Relaxed structures from a DFT study of a regular Hf-O bond near the interface of amorphous HfO2 on monolayer MoS2

They can include metastable forms and reference structures, such as a clean host or a free molecule. Learned potentials proposed many of the starting structures, and made any amorphous part.

A reaction's end (H10Hf46Mo16O96S32), relaxed in HSE06+D3(BJ):
200
Lattice="12.6898 0 0 0 10.9897 0 0 0 19.6023" pbc="T T T"
S 1.393 1.362 1.494
S 4.555 1.372 1.481
S 7.735 1.37 1.471
S 10.923 1.373 1.51
S 2.967 4.111 1.51
S 6.145 4.118 1.481
S 9.339 4.103 1.492
S 12.504 4.101 1.49
S 1.393 6.845 1.474
S 10.914 6.848 1.467
S 4.542 6.864 1.514
S 7.728 6.861 1.48
S 2.99 9.613 1.466
S 6.156 9.611 1.498
S 9.333 9.632 1.5
S 12.505 9.621 1.457
Mo 2.979 0.446 3.021
Mo 12.503 0.437 3.033
Mo 6.153 0.454 3.015
Mo 9.318 0.463 3.024
Mo 1.393 3.191 3.043
Mo 4.566 3.205 3.022
Mo 7.734 3.201 3.01
Mo 10.919 3.204 3.042
Mo 2.971 5.943 3.038
Mo 6.148 5.946 3.023
Mo 9.319 5.946 3.008
Mo 12.5 5.939 3.015
Mo 1.391 8.681 2.988
Mo 4.57 8.692 3.02
Mo 7.735 8.689 3.019
Mo 10.93 8.687 2.995
S 4.579 1.379 4.54
S 10.902 6.859 4.531
S 2.968 9.571 4.521
S 9.337 9.589 4.522
S 12.515 9.58 4.534
S 1.387 1.351 4.562
S 7.725 1.377 4.554
S 10.896 1.361 4.571
S 2.986 4.114 4.579
S 6.155 4.117 4.556
S 9.314 4.123 4.558
S 12.502 4.127 4.572
S 1.386 6.867 4.557
S 4.567 6.863 4.568
S 7.738 6.862 4.554
S 6.154 9.612 4.565
H 3.029 0.624 6.239
H 3.224 10.887 6.339
H 9.02 10.105 6.679
H 11.265 7.485 6.925
H 8.977 3.426 7.152
O 11.85 10.674 7.244
O 2.488 2.224 7.335
O 12.012 2.577 7.343
O 9.104 10.789 7.346
H 6.246 5.467 7.448
O 12.121 7.559 7.354
Hf 10.678 1.199 7.541
O 6.704 6.315 7.553
O 1.516 4.812 7.65
O 3.583 6.614 7.692
O 5.282 3.903 7.826
O 8.904 2.824 7.906
O 4.262 9.812 7.902
O 1.862 9.822 8.009
O 5.123 1.117 8.288
Hf 3.526 4.708 8.31
Hf 3.044 0.599 8.367
Hf 0.95 2.915 8.393
O 10.966 5.031 8.353
Hf 12.623 9.331 8.415
O 7.517 8.997 8.51
Hf 0.043 5.876 8.59
Hf 6.55 2.619 8.677
Hf 3.202 8.242 8.66
Hf 5.935 10.239 8.879
O 1.229 7.568 9.086
O 7.459 0.691 9.264
O 1.02 1.147 9.311
Hf 7.162 7.059 9.271
O 10.43 0.731 9.439
O 10.667 8.86 9.419
Hf 9.064 10.071 9.416
O 9.066 6.448 9.456
O 7.456 4.398 9.579
Hf 9.581 4.423 9.627
O 5.265 8.084 9.598
O 2.904 3.23 9.665
O 0.496 4.305 9.91
O 3.681 5.542 10.205
O 3.13 0.205 10.365
O 0.386 9.756 10.374
O 5.925 2.555 10.545
O 12.168 6.581 10.487
O 11.076 3.21 10.607
O 3.019 8.306 10.772
O 5.75 10.589 10.808
O 8.42 8.56 10.872
O 8.527 2.656 11.041
Hf 10.183 7.371 10.954
O 6.46 6.223 11.1
Hf 1.145 0.549 11.212
Hf 0.831 7.999 11.199
Hf 10.28 1.578 11.333
Hf 4.587 6.989 11.303
O 8.85 10.945 11.324
Hf 7.08 1.078 11.442
O 10.23 5.362 11.39
Hf 2.946 4.008 11.513
Hf 6.828 4.169 11.58
Hf 12.169 4.698 11.666
Hf 4.003 10.208 11.891
O 1.482 5.398 12.007
O 1.769 2.312 12.137
O 11.605 8.294 12.146
O 12.019 0.785 12.214
O 4.885 4.238 12.337
O 5.184 8.609 12.511
O 2.026 10.242 12.5
Hf 8.245 9.316 12.781
O 9.258 7.416 13.009
O 1.489 7.887 13.047
O 4.509 0.636 13.084
O 6.848 2.437 13.062
O 8.176 4.692 13.057
O 3.739 6.541 13.146
O 7.108 10.889 13.188
O 9.793 1.709 13.313
O 12.286 3.599 13.395
O 9.934 9.853 13.544
O 2.777 4.03 13.729
O 12.171 6.169 13.668
Hf 1.772 6.083 14.003
Hf 11.167 0.375 14.148
Hf 11.038 7.966 14.071
Hf 1.302 2.61 14.165
O 6.013 5.975 14.217
Hf 8.529 3.033 14.3
Hf 4.998 7.751 14.347
Hf 8.045 6.306 14.414
O 7.168 8.335 14.405
Hf 1.582 9.46 14.401
Hf 5.889 0.91 14.46
Hf 4.635 4.485 14.472
O 12.238 9.607 14.553
O 1.682 0.544 14.688
O 3.538 9.109 14.851
O 4.782 2.517 15.163
Hf 11.558 4.799 15.189
O 9.991 6.199 15.151
O 0.927 4.575 15.341
O 12.432 1.77 15.365
O 1.331 7.547 15.39
O 10.178 3.292 15.473
O 7.806 4.551 15.525
O 3.436 5.868 15.484
O 7.516 1.809 15.555
O 5.694 10.326 15.679
O 10.179 0.553 15.826
O 9.941 8.727 15.89
O 2.245 2.596 16.128
O 5.229 7.832 16.374
O 11.979 6.54 16.455
O 7.835 6.958 16.487
O 5.275 4.526 16.615
Hf 7.055 8.923 16.587
Hf 1.265 0.727 16.731
O 1.629 9.683 16.659
Hf 3.877 9.521 16.857
Hf 11.216 2.098 17.048
Hf 4.218 2.459 17.114
Hf 10.168 7.132 17.124
O 11.825 4.086 17.172
O 8.068 10.542 17.173
O 3.324 0.539 17.317
Hf 1.21 3.991 17.306
Hf 7.194 5.088 17.337
Hf 0.814 7.734 17.26
O 12.059 0.139 17.429
Hf 10.25 10.201 17.361
Hf 7.737 1.569 17.521
Hf 3.79 5.998 17.455
O 3.05 7.923 17.814
O 5.791 1.581 17.935
O 1.625 5.929 17.859
O 11.606 8.475 17.946
O 0.535 2.221 18.026
O 3.238 4.008 18.05
O 5.631 9.478 18.146
O 9.732 1.289 18.202
O 7.81 3.452 18.152
O 9.162 5.671 18.23
O 8.959 8.528 18.26
O 5.667 6.118 18.511
H 5.814 10.36 18.49
H 9.536 4.881 18.626
H 5.83 6.931 18.994
H 8.839 8.392 19.2

A reaction's end (H10Hf46Mo16O96S32), relaxed in HSE06+D3(BJ):
200
Lattice="12.6898 0 0 0 10.9897 0 0 0 19.6023" pbc="T T T"
S 1.326 1.481 1.509
S 4.5 1.489 1.499
S 7.67 1.486 1.503
S 10.858 1.494 1.536
S 2.912 4.232 1.522
S 6.086 4.227 1.507
S 9.274 4.214 1.52
S 12.437 4.219 1.506
S 1.333 6.974 1.485
S 4.488 6.995 1.522
S 7.665 6.976 1.493
S 10.85 6.962 1.48
S 2.93 9.736 1.476
S 6.086 9.743 1.52
S 12.447 9.746 1.473
S 9.264 9.756 1.506
Mo 2.919 0.563 3.033
Mo 6.085 0.576 3.047
Mo 9.254 0.578 3.048
Mo 1.33 3.313 3.049
Mo 4.504 3.315 3.041
Mo 7.672 3.317 3.042
Mo 2.914 6.072 3.043
Mo 6.084 6.066 3.039
Mo 9.255 6.063 3.026
Mo 12.441 6.061 3.027
Mo 1.342 8.812 3.005
Mo 4.498 8.822 3.041
Mo 7.67 8.807 3.027
Mo 10.866 8.805 3
Mo 12.441 0.557 3.054
Mo 10.857 3.323 3.069
S 10.841 6.982 4.54
S 9.273 9.697 4.528
S 12.451 9.692 4.543
S 1.343 1.463 4.577
S 4.488 1.478 4.581
S 7.662 1.492 4.586
S 10.836 1.475 4.597
S 2.926 4.246 4.581
S 6.086 4.236 4.577
S 9.253 4.246 4.585
S 12.447 4.249 4.588
S 1.334 6.994 4.566
S 4.501 6.99 4.58
S 7.673 6.984 4.567
S 2.908 9.732 4.573
S 6.093 9.725 4.586
H 2.93 0.346 6.273
H 2.574 2.343 6.402
H 9.029 10.11 6.674
H 11.294 7.466 6.862
H 9.008 3.411 7.156
O 11.872 10.669 7.237
O 2.679 2.472 7.349
O 12.131 7.536 7.33
O 12.076 2.554 7.396
O 9.134 10.776 7.356
Hf 10.703 1.196 7.539
H 6.266 5.432 7.455
O 6.719 6.282 7.558
O 1.484 4.794 7.676
O 3.582 6.557 7.684
O 5.306 3.872 7.835
O 8.943 2.799 7.901
O 4.292 9.744 7.877
O 1.881 9.712 7.975
Hf 3.093 0.482 8.178
O 5.144 1.069 8.243
Hf 3.539 4.66 8.296
O 10.965 5 8.351
Hf 12.639 9.306 8.382
Hf 0.935 2.957 8.527
O 7.537 8.972 8.504
Hf 0.022 5.882 8.582
Hf 6.573 2.58 8.672
Hf 3.213 8.189 8.655
Hf 5.952 10.206 8.869
O 1.232 7.527 9.095
O 1.143 1.09 9.187
O 7.477 0.664 9.257
Hf 7.179 7.036 9.269
O 10.46 0.708 9.433
O 10.681 8.823 9.406
Hf 9.089 10.044 9.407
O 9.077 6.412 9.462
O 7.476 4.349 9.572
Hf 9.592 4.387 9.636
O 5.279 8.043 9.599
O 2.86 3.205 9.664
O 0.466 4.301 9.935
O 3.723 5.475 10.2
O 3.16 0.06 10.281
O 0.39 9.741 10.338
O 5.939 2.514 10.537
O 12.172 6.561 10.495
O 11.097 3.182 10.616
O 3.03 8.232 10.77
O 5.79 10.546 10.801
O 8.435 8.531 10.867
O 8.551 2.621 11.039
Hf 10.194 7.342 10.953
Hf 1.218 0.497 11.135
O 6.486 6.181 11.094
Hf 0.836 7.989 11.187
Hf 10.318 1.538 11.334
Hf 4.607 6.935 11.298
O 8.879 10.913 11.316
Hf 7.108 1.042 11.435
O 10.232 5.334 11.399
Hf 2.979 3.965 11.528
Hf 6.851 4.128 11.576
Hf 12.165 4.687 11.71
Hf 4.029 10.152 11.851
O 1.505 5.333 12.012
O 1.807 2.253 12.106
O 11.618 8.276 12.143
O 12.068 0.746 12.182
O 4.915 4.2 12.342
O 5.207 8.561 12.495
O 2.039 10.198 12.462
Hf 8.266 9.281 12.778
O 9.277 7.381 13.007
O 1.501 7.838 13.032
O 4.526 0.584 13.056
O 6.868 2.395 13.055
O 8.193 4.65 13.058
O 3.759 6.495 13.146
O 7.132 10.852 13.181
O 9.823 1.67 13.308
O 12.302 3.539 13.393
O 9.956 9.815 13.541
O 12.172 6.111 13.636
O 2.806 3.971 13.723
Hf 1.8 6.039 13.998
Hf 11.204 0.336 14.128
Hf 1.328 2.552 14.145
Hf 11.056 7.931 14.067
O 6.033 5.936 14.219
Hf 8.547 2.988 14.298
Hf 5.024 7.715 14.336
Hf 5.896 0.864 14.442
Hf 8.065 6.265 14.414
O 7.188 8.296 14.4
Hf 1.605 9.416 14.379
Hf 4.66 4.443 14.479
O 12.264 9.566 14.544
O 1.711 0.496 14.668
O 3.555 9.062 14.838
O 10.01 6.155 15.148
O 4.805 2.472 15.159
Hf 11.576 4.754 15.187
O 0.945 4.532 15.323
O 12.461 1.721 15.353
O 1.345 7.504 15.373
O 7.532 1.76 15.545
O 10.199 3.246 15.469
O 7.826 4.509 15.525
O 3.446 5.81 15.484
O 5.707 10.281 15.666
O 10.214 0.504 15.809
O 9.971 8.681 15.884
O 2.267 2.549 16.11
O 12.002 6.494 16.441
O 5.244 7.788 16.364
O 7.856 6.922 16.489
O 5.296 4.486 16.611
Hf 7.068 8.882 16.582
O 1.653 9.638 16.641
Hf 1.287 0.681 16.716
Hf 3.894 9.474 16.847
Hf 11.24 2.05 17.038
Hf 4.237 2.408 17.111
Hf 10.196 7.091 17.122
O 11.849 4.04 17.162
O 8.09 10.494 17.161
O 3.343 0.493 17.306
Hf 1.234 3.945 17.29
Hf 7.214 5.048 17.339
Hf 0.84 7.689 17.251
O 12.085 0.095 17.423
Hf 10.277 10.16 17.352
Hf 7.755 1.523 17.511
Hf 3.807 5.95 17.456
O 3.065 7.877 17.803
O 5.811 1.534 17.929
O 1.646 5.881 17.853
O 11.645 8.43 17.934
O 0.559 2.176 18.01
O 3.256 3.955 18.044
O 7.829 3.408 18.142
O 5.649 9.424 18.139
O 9.753 1.241 18.186
O 9.181 5.633 18.226
O 9.013 8.496 18.272
O 5.675 6.067 18.517
H 5.831 10.297 18.508
H 9.552 4.849 18.636
H 5.834 6.853 19.044
H 8.897 8.347 19.21
